First-principles data

| Compound | Symmetry | System | Method | Remark | Formation energy E_f [eV] |
|---|---|---|---|---|---|
| MgHgZn4S6 | P3m1 | neutral point defect Mg_Zn (site 4 of 4), 36-atom cell, from the pure elements | r2SCAN meta-GGA | - | -1.4 |
| Sn3Si7 | Imm2 | neutral Sn vacancy (site 1 of 3), 30-atom cell, Sn-rich | GGA-PBEsol | - | 0.1 |
| Mg3Ga2SnO8 | Cm | neutral point defect Sn_i, 28-atom cell, from the pure elements | MACE-MPA-0 (machine-learned potential) | - | 6.2 |
| Sn2Ge4SeTe5 | Pm | neutral Sn-on-Ge antisite (next to 1 Se and 5 Te), 24-atom cell, from the pure elements | GGA-PBEsol | - | -0.3 |
| Zr3Ni4Bi2Sb2 | Fmm2 | neutral point defect Bi_Zr (site 1 of 2), 33-atom cell, from the pure elements | r²SCAN-L | doubtful: it includes the strain energy of another functional's geometry | 3.3 |
| HfCoSi | Pnma | neutral point defect Co_i, 24-atom cell, from the pure elements | PET-OMat-S (machine-learned potential) | - | 2.4 |
| Ga3Al2N2P3 | I-4m2 | neutral point defect Ga_i, 50-atom cell, from the pure elements | r²SCAN+SOC | doubtful: it includes the strain energy of another functional's geometry | 2.6 |
| Ta3Ni2 | I4/mmm | neutral point defect V_Ta (13-fold site), 25-atom cell, Ta-rich | PET-OMat-S (machine-learned potential) | - | 3.2 |
| In2Ga2SnO8 | C2/m | neutral O vacancy (next to 3 Ga and 1 In), 39-atom cell, from the pure elements | GGA-PBEsol | - | 3.9 |
| MnAu2 | Pnma | neutral He interstitial, 24-atom cell, Au-rich | PET-OMat-S (machine-learned potential) | - | 9.1 |
| HfTaSnSe6 | Cm | neutral H interstitial, 27-atom cell, from the pure elements | BEEF-vdW | doubtful: it includes the strain energy of another functional's geometry | 0.6 |
| Sn3Ge4 | P-1 | neutral point defect V_Sn (site 3 of 3), 28-atom cell, Ge-rich | r2SCAN meta-GGA | - | 2.4 |
| Cs2SrSn2Se4 | C2/m | neutral point defect Sn_Se (7-fold site), 27-atom cell, from the pure elements | GGA-PBEsol | - | 3.4 |
| Hf3ZrPd2 | P4mm | neutral point defect Zr_Hf (next to 9 Hf and 5 Pd), 24-atom cell, from the pure elements | LAK | doubtful: it includes the strain energy of another functional's geometry | 0.1 |
| GeSi13 | Imm2 | neutral point defect V_Si (site 6 of 7), 70-atom cell, Ge-rich | DFT-LDA | doubtful: it includes the strain energy of another functional's geometry | 3.2 |
| Rb2KAu3Bi2 | R-3m | neutral Rb-on-K antisite, 32-atom cell, from the pure elements | r2SCAN meta-GGA | - | -0.1 |
| Sc3Pt2Zn9 | C2/m | neutral point defect V_Pt, 28-atom cell, from the pure elements | r²SCAN+SOC | doubtful: it includes the strain energy of another functional's geometry | 2.8 |
| Cd5ZnSe3Te3 | P3m1 | neutral Se-on-Te antisite (site 1 of 3), 36-atom cell, from the pure elements | HSE06 hybrid DFT | - | -0.4 |
| barium monosilicide | Pnma | neutral point defect V_Si, 32-atom cell, Si-rich | PET-OMAD-S (machine-learned potential) | - | 1.6 |
| Al2C | P6_3/mmc | neutral point defect Al_C, 54-atom cell, C-rich | HSE06 hybrid DFT | doubtful: it includes the strain energy of another functional's geometry | 6.6 |
| In6P2AsSb3 | Pmm2 | neutral point defect In_i, 24-atom cell, from the pure elements | r²SCAN+SOC | doubtful: it includes the strain energy of another functional's geometry | 2.1 |
| Ti4SiN2 | Cmcm | neutral point defect N_i, 42-atom cell, from the pure elements | HSE06 hybrid DFT | doubtful: it includes the strain energy of another functional's geometry | -0.5 |
| Pd5AuIn2 | I4/mmm | neutral Pd vacancy (next to 2 Au, 4 In and 6 Pd), 32-atom cell, from the pure elements | vdW-DF2 | doubtful: it includes the strain energy of another functional's geometry | 0.0 |
| Ba2La2NiTe2O12 | R-3 | neutral point defect V_O (next to 1 Te), 38-atom cell, from the pure elements | BEEF-vdW | doubtful: it includes the strain energy of another functional's geometry | 2.2 |
| LaAgAl4Ge2 | R-3m | neutral point defect Ge_Al (4-fold site), 32-atom cell, from the pure elements | rMS-RPBEl | doubtful: it includes the strain energy of another functional's geometry | 0.9 |
| Ti6CN | P-31c | neutral point defect N_i, 48-atom cell, from the pure elements | SG4 | doubtful: it includes the strain energy of another functional's geometry | -4.0 |
| In2BPAs2 | Imm2 | neutral point defect P_i, 30-atom cell, from the pure elements | HSE06 hybrid DFT | doubtful: it includes the strain energy of another functional's geometry | -1.0 |
| huebnerite manganese tungsten oxide | - | neutral point defect V_W, 24-atom cell, from the pure elements | GGA-PBEsol | - | 6.1 |
| NbNiSn | F-43m | neutral Nb interstitial, 24-atom cell, from the pure elements | r2SCAN meta-GGA | - | 1.8 |
| TiW7 | Im-3m | neutral point defect V_W (next to 2 Ti and 6 W), 32-atom cell, W-rich | r²SCAN-L | doubtful: it includes the strain energy of another functional's geometry | 3.7 |
| Sc7CoCl12 | R-3 | neutral point defect Co_Cl (site 1 of 2), 40-atom cell, from the pure elements | GAM | doubtful: it includes the strain energy of another functional's geometry | 5.6 |
| Sr2Pd5P2 | P4/mmm | neutral point defect V_P, 36-atom cell, from the pure elements | HSE06 hybrid DFT | doubtful: it includes the strain energy of another functional's geometry | 1.5 |